Q: What does PET-MAD-S 1.6 (machine-learned potential) give for SnInCu₄ (F-43m)?
A: The formation enthalpy is 0.05 eV/atom.

Q: What does MACE-MPA-0 (machine-learned potential) give for K3NaS4O10 (Pm) (remark: doubtful: it relaxed to a cell whose proportions differ from the given one's by over 8%)?
A: The formation enthalpy is -1.71 eV/atom.

Task: estimate the MACE-MPA-0 (machine-learned potential) result for ScAuO₂ (R-3m).
Answer: formation enthalpy -2.32 eV/atom

Task: estimate the DFT (r2SCAN) result for InSrB₂O₆ (R-3).
Answer: formation enthalpy -2.40 eV/atom

Task: estimate the DFT (r2SCAN) result for Ga₃In₄Sb₇ (R3m).
Answer: formation enthalpy -0.21 eV/atom

Task: estimate the hybrid DFT (HSE06) result for Rb4Sn3GeSb2Bi2 (Cm).
Answer: formation enthalpy -0.30 eV/atom

Task: estimate the SOGGA result for ordered Ge₀.₆₂₅Si₀.₃₇₅ (P-43m).
Answer: formation enthalpy 0.01 eV/atom

Task: estimate the DFT-LDA result for Cs2SrMnI2Br4 (I4/mmm) (remark: doubtful: it includes the strain energy of another functional's geometry).
Answer: formation enthalpy -1.65 eV/atom

Task: estimate the DFT (PBEsol) result for Mg₂GeO₄ (P-3m1).
Answer: formation enthalpy -2.34 eV/atom

Task: estimate the RPA@r²SCAN result for NiVTi₂ (P4/mmm).
Answer: formation enthalpy -0.16 eV/atom

Task: estimate the rVV10 result for BeS (P42/mnm).
Answer: formation enthalpy -1.16 eV/atom
Experiment gives BeS (zincblende, F-43m) a formation enthalpy of -1.21 eV/atom (298.15 K, solution calorimetry).

Task: estimate the DFT (r2SCAN) result for SnCs₂H₆ (P-3m1).
Answer: formation enthalpy -0.10 eV/atom

Q: What does RPA@r²SCAN give for Al₂Cs₂P₂S (C2/m)?
A: The formation enthalpy is -1.04 eV/atom.

Q: What does hybrid DFT (HSE06) give for Rb2CaMgAs2 (P-4m2) (remark: doubtful: it includes the strain energy of another functional's geometry)?
A: The formation enthalpy is -0.84 eV/atom.

Task: estimate the SCAN result for InAg₂ScO₄ (P-3m1) (remark: doubtful: it includes the strain energy of another functional's geometry).
Answer: formation enthalpy -1.91 eV/atom

Q: What does SCAN give for Ga4As2PSb (I-4) (remark: doubtful: it includes the strain energy of another functional's geometry)?
A: The formation enthalpy is -0.32 eV/atom.

Q: What does rMS-RPBEl give for Sr2ScO4 (I4/mmm)?
A: The formation enthalpy is -2.62 eV/atom.

Q: What does mBEEF give for Li₂CsF₃ (I4/mmm)?
A: The formation enthalpy is -3.01 eV/atom.

Task: estimate the RPA@PBEsol result for TiVWC₃ (P-6) (remark: doubtful: it includes the strain energy of another functional's geometry).
Answer: formation enthalpy -0.10 eV/atom

Q: What does SevenNet-0 (machine-learned potential) give for Mn₅Si (R32)?
A: The formation enthalpy is -0.17 eV/atom.

Q: What does TPSS give for Sc₂PSe (P4/mmm)?
A: The formation enthalpy is -1.70 eV/atom.

Task: estimate the DFT-LDA result for In₄Al₂AsBi₅ (P3m1) (remark: doubtful: it includes the strain energy of another functional's geometry).
Answer: formation enthalpy 0.04 eV/atom

Task: estimate the hybrid DFT (HSE06) result for ZnPdCa (Imma).
Answer: formation enthalpy -0.64 eV/atom

Task: estimate the hybrid DFT (HSE06) result for BiInS₂ (C2/m).
Answer: formation enthalpy -0.46 eV/atom

Task: estimate the PET-MAD-S 1.6 (machine-learned potential) result for PbGeSTe (Cm).
Answer: formation enthalpy -0.32 eV/atom

Q: What does PET-OMAD-S (machine-learned potential) give for ordered Rb₀.₅K₀.₅ScS₂ (P-6m2)?
A: The formation enthalpy is -1.80 eV/atom.

Task: estimate the DFT-LDA result for HgSbO₂I (P2₁/m) (remark: doubtful: it includes the strain energy of another functional's geometry).
Answer: formation enthalpy -0.93 eV/atom

Task: estimate the DFT (r2SCAN) result for SrNiCu2 (R3m).
Answer: formation enthalpy -0.04 eV/atom

Task: estimate the vdW-DF3-opt1 result for Zr2ZnN (Cmcm).
Answer: formation enthalpy -1.20 eV/atom

Q: What does hybrid DFT (HSE06) give for SrPbCu2P2 (P-3m1)?
A: The formation enthalpy is -0.48 eV/atom.

Q: What does SCAN+rVV10 give for In₂Co₃W (P4/mmm)?
A: The formation enthalpy is 0.25 eV/atom.

Q: What does DFT (r2SCAN) give for PdZr₆Sb (Pm-3)?
A: The formation enthalpy is -0.42 eV/atom.